Simulation summary

According to DFT (r2SCAN), a (10-11)-oriented surface of NiCu (P6_3/mmc) (terminated by half a layer of Cu, with Ni beneath) has an outward shift δz of outer Cu atoms with respect to mid-slab of -0.12 Å.
At the DFT (r2SCAN) level, the (110) surface of Sr3Ga2P4 (C2/c) (ending in Sr over P) shows an outward shift δz of outer Sr atoms with respect to mid-slab of -0.20 Å.
According to DFT (r2SCAN), a (100)-oriented surface of Cu2ZnSiTe2S2 (C2) (terminated by half a layer of Cu, with Te beneath) has an outward shift δz of outer Cu atoms with respect to mid-slab of -1.09 Å.
At the DFT (r2SCAN) level, a (10-11)-oriented surface of hexagonal TiB2 (B-terminated, with Ti beneath) shows an outward shift δz of outer B atoms with respect to mid-slab of -0.09 Å.
At the DFT (r2SCAN) level, a (20-1)-oriented surface of InCrO4F (C2/m) (O-terminated, with F beneath) shows an outward shift δz of outer O atoms with respect to mid-slab of -0.15 Å.
According to DFT (r2SCAN), a (0001)-oriented surface of La5Ge3 (P6_3/mcm) (terminated by half a layer of La, with La3Ge3 beneath) has an outward shift δz of outer La atoms with respect to mid-slab of -0.15 Å.
At the DFT (r2SCAN) level, a (110)-oriented surface of LiGaSi2O6 clinopyroxene (C2/c) (O-terminated, with GaO beneath) shows an outward shift δz of outer O atoms with respect to mid-slab of 0.10 Å.
According to DFT (r2SCAN), a (101)-oriented surface of SmPdAl (Pnma) (Sm-terminated, with Pd beneath) has an outward shift δz of outer Sm atoms with respect to mid-slab of -0.12 Å.
At the DFT (r2SCAN) level, a (100)-oriented surface of La2Rh3Al9 (Cmcm) (LaRhAl2-terminated, with Al beneath) shows an outward shift δz of outer La atoms with respect to mid-slab of 0.29 Å, an outward shift δz of outer Al atoms with respect to mid-slab of -0.06 Å and an outward shift δz of outer Rh atoms with respect to mid-slab of -0.18 Å.
According to DFT (r2SCAN), a (210)-oriented surface of tetragonal perovskite BaTiO3 (terminated by half a layer of BaO, with TiO2 beneath) has an outward shift δz of outer Ba atoms with respect to mid-slab of -0.03 Å and an outward shift δz of outer O atoms with respect to mid-slab of 0.01 Å.
At the DFT (r2SCAN) level, a (010)-oriented surface of Ba2NiIrIn4 (Amm2) (Ba2NiIrIn4-terminated, with Ba2NiIrIn4 beneath) shows an outward shift δz of outer Ba atoms with respect to mid-slab of 0.03 Å, an outward shift δz of outer Ni atoms with respect to mid-slab of -0.32 Å, an outward shift δz of outer Ir atoms with respect to mid-slab of -0.29 Å and an outward shift δz of outer In atoms with respect to mid-slab of 0.04 Å.
According to DFT (r2SCAN), a (010)-oriented surface of Sr2BiIrO6 (P2_1/c) (O-terminated, with O and Sr beneath) has an outward shift δz of outer O atoms with respect to mid-slab of -0.35 Å.
According to DFT (r2SCAN), a (0001)-oriented surface of Gd2CBr (P6_3/mmc) (terminated by half a layer of Br, with Gd beneath) has an outward shift δz of outer Br atoms with respect to mid-slab of -0.17 Å.
At the DFT (r2SCAN) level, a (10-14)-oriented surface of LaAu3F12 (R-3c) (terminated by F (out of AuF2), with F, AuF (out of AuF2) and F beneath) shows an outward shift δz of outer F atoms with respect to mid-slab of -1.12 Å.
At the r2SCAN+rVV10 level, a (01-12)-oriented surface of Zn2GaCr3Te8 (R-3m) (terminated by half a layer of Cr2Te4, with Zn beneath) shows an outward shift δz of outer Cr atoms with respect to mid-slab of -0.22 Å.
According to r2SCAN+rVV10, a (11-20)-oriented surface of Zn5Te4Se (P3m1) (Zn5Te4Se-terminated, with Zn5Te4Se beneath) has an outward shift δz of outer Se atoms with respect to mid-slab of -0.29 Å.
At the r2SCAN+rVV10 level, a (100)-oriented surface of Bi3AsSe3 (P2_1/m) (Se-terminated, with Bi beneath) shows an outward shift δz of outer Se atoms with respect to mid-slab of 0.09 Å.
At the DFT (r2SCAN) level, the (10-10) surface of Tl3PO4 (P63) (ending in Tl over O) shows an outward shift δz of outer Tl atoms with respect to mid-slab of -0.09 Å.
According to DFT (r2SCAN), a (0001)-oriented surface of Zr5Pb3Sb (P6_3/mcm) (terminated by half a layer of Zr2Sb, with Zr3Pb3 beneath) has an outward shift δz of outer Zr atoms with respect to mid-slab of -0.37 Å and an outward shift δz of outer Sb atoms with respect to mid-slab of 0.09 Å.
According to DFT (r2SCAN), a (0001)-oriented surface of SrPdAs (P6_3/mmc) (terminated by half a layer of Sr, with PdAs beneath) has an outward shift δz of outer Sr atoms with respect to mid-slab of -0.44 Å.
According to r2SCAN+U, a (10-14)-oriented surface of MnHfO3 (R-3) (O-terminated, with 2 O beneath) has an outward shift δz of outer O atoms with respect to mid-slab of -0.07 Å.
At the DFT (r2SCAN) level, the (11-22) surface of Ca6FeN5 (P63/mcm) (ending in N (out of Ca2N) over N, half a plane of Fe, Ca, 2 Ca, 2 Ca (out of Ca2N) and N) shows an outward shift δz of outer N atoms with respect to mid-slab of -0.42 Å.
According to DFT (r2SCAN), a (112)-oriented surface of Ca3ZnO4 (P4/mmm) (CaO-terminated, with CaZnO2 beneath) has an outward shift δz of outer O atoms with respect to mid-slab of -0.11 Å and an outward shift δz of outer Ca atoms with respect to mid-slab of -0.07 Å.
According to DFT (r2SCAN), a (001)-oriented surface of SrFe2As2 (I4/mmm) (terminated by half a layer of Sr, with As beneath) has an outward shift δz of outer Sr atoms with respect to mid-slab of -0.54 Å.